| Compound | Space group | Theory | V/N [A^3/atom] |
|---|---|---|---|
| TiW<sub>2</sub>Ta | Imm2 | SOGGA | 16 |